Simulation summary

bare anatase TiO2(101), C atom (in C9H21O3Ti; bonded to H, O and 2 C; C-O 1.41 Å, C-C 1.52 Å) of the adsorbed product of the step Ti(OiPr)4 → Ti(OiPr)3* + OiPr*, coverage 0.86 per nm²
functional: r2SCAN on r2SCAN+rVV10 geometries
remark: the product may have lower forms
initial-state Bader charge of C (no core hole): 0.55 e
Bader charge on C in the core-hole state, including the charge of the hole: -0.52 e
change in adsorbate Bader electron population from the ground state to the core-hole state (overestimates electron transfer): 0.24

4H-carborundum in P6_3mc, no. 186, complex formed by a scandium-on-silicon substitution and a beryllium-on-silicon substitution, 4H polytype, charge -2, spin 1/2, on the hexagonal site of Si and the quasi-cubic site of Si, about Cs symmetry, nucleus: Sc with 5 C at 2.10 to 2.79 Å, part of the defect, 2.11 Å from the atom with the most spin
functional: PBEsol on HSE06 geometries
remark: transition-metal guests' couplings missed their lab check
isotropic component of the ⁴⁵Sc hyperfine interaction: 36.8 MHz
(A_∥ − a_iso)/2 for the ⁴⁵Sc nucleus: 28.6 MHz

breaking of the Si-Ge bond in a cluster model of SiGe, Si(GeH3)(SiH3)(OH)-GeH3, on reaction with F⁻ in the aqueous phase, 3 further explicit waters, etchant at 1 mol/L, associative path
functional: ωB97M-V/C-PCM//B3LYP-D4
remark: this method missed its lab check; the change with temperature is unreliable; ωB97M-V's barriers for Ge and SiGe are far above those from measured etch rates
log₁₀(k_TST/s⁻¹) per bond (80 °C, [etchant] = 1 M): 6.2

beta-Si3N4 in P63/m, C on Si's site next to Hf on Si's site, charge 0, atom: Hf with 5 N at 2.00 to 2.37 Å, part of the defect
functional: r2SCAN ΔSCF
remark: such values missed their lab check, which had only other elements; the frozen core may make Hf's shifts 10 to 20% too large
Hf 4f XPS chemical shift vs. Hf on the Si site (q = 0): 0.32 eV
initial-state component of the Hf 4f XPS chemical shift, referenced to hafnium substituting for silicon in the 0 charge state: 0.39 eV
final-state component of the Hf 4f CLS (vs. Hf_Si with q = 0): -0.07 eV

SiBrCH3 adsorbed on the Si-terminated Mo5Si3(110) surface
functional: rev-vdW-DF2
minimum bond length from adsorbed-species silicon to surface molybdenum: 2.52 Å
C-H bond length of the adsorbed species: 1.10 Å
C-Si bond length of the adsorbed species: 1.89 Å
Si-Br bond length of the adsorbed species: 2.31 Å

AlN(0001) with a 3:4 ratio of adsorbed F to top-layer Al, N atom (bonded to 2 H and C, and to Al of the surface; donating 2 H bonds to F) of intact adsorbed aniline, coverage 1.00 per nm²
functional: HSE06 ΔSCF on r2SCAN+rVV10 geometries
remark: not checked against measurements; the slab has an unscreened polarization field; a bond of the surface opens
N 1s binding energy minus that of N bonded to 2 H and C in gas-phase aniline: 1.83 eV

the reaction CH3CH2I* → C2H5* + I* on Mo(110) precovered with 10.7 CO per nm², 1.12 nm² cell
functional: rev-vdW-DF2
remark: this method missed its lab check on clean surfaces' barriers
transition-state energy relative to the adsorbed reactant: 1.00 eV
reverse activation barrier from the separately adsorbed products: 1.95 eV
E_TS − E(gas-phase reactant): 0.56 eV
transition-state energy relative to that on the clean surface, both referenced to the gas phase: 1.72 eV

elemental silicon in Fd-3m, no. 227, ordered alloy with Te substituting for 1 of 16 Si atoms, neutral Si15Te cell of symmetry R3m, in shear on (111) along [11-2], other stresses relaxed
functional: DFT (r2SCAN)
remark: the cell distorts with no load, and only one orientation of that was followed; a metastable form, as the cell has a lower one with no load
d(Si–Si) (most elongated Si–Si bond, shear strain γ = 10.1%): 2.385 Å

monoclinic HfO2 in P21/c, Bi on Hf's site, charge 0, spin 1/2, about C1 symmetry, nucleus: O with 3 Hf at 2.15 to 2.23 Å and 1 Bi at 2.29 Å, 2.29 Å from the atom with the most spin
functional: hybrid DFT (HSE06)
remark: this charge is never the stable one
principal component of A(¹⁷O) with the smallest absolute value: -11.0 MHz
intermediate-magnitude principal value of the ¹⁷O hyperfine tensor: -11.0 MHz
largest-magnitude principal value of the ¹⁷O hyperfine tensor: -56.0 MHz
core correction A_1c to the ¹⁷O Fermi-contact hyperfine coupling: 12.4 MHz

(Y + Cl)-doped rutile TiO2 (16-f.u. cell, 1 Ti replaced with Y, 1 O replaced with Cl), lowest arrangement found, stress-free, space group Cm, the ideal rutile cell's axes a ≤ b, single domain at 0 K and fixed strain
functional: DFT-PBEsol
remark: the same calculation in r2SCAN+rVV10 missed its lab check; the rutile cell can't hold a distortion that may lower it; a very soft mode makes the permittivity uncertain along one axis; the cell is polar, so this may be a frozen ferroelectric's response; undoped rutile TiO2 comes out much too soft
mean static dielectric constant ε_0: 159
static k-value in the a direction: 171
static ε_r along b: 171
c-axis static dielectric constant: 135

amorphous In-Ga oxide (In:Ga = 2:1), O atom (bonded to 3 In and 1 Ga; 2.41 Å from the defect) at an O vacancy holding two H (charge 0; as two H on metals; the missing O was bonded to 1 In and 2 Ga; nearest metals Ga at 2.0 Å, Ga at 2.1 Å, In at 2.4 Å, In at 2.9 Å and Ga at 3.6 Å)
functional: HSE06 on r2SCAN geometries
remark: such values missed their lab check; a learned potential made the glass
¹⁷O quadrupole coupling constant (C_Q): -2.57 MHz

alpha-Al2O3 in R-3c, Ge on Al's site next to La on Al's site, charge +2, spin 1/2, about C1 symmetry, nucleus: O with 4 Al at 1.84 to 1.98 Å, 2.74 Å from the atom with the most spin
functional: hybrid DFT (HSE06)
local p-channel spin population (PAW-sphere projection): 0.023 electrons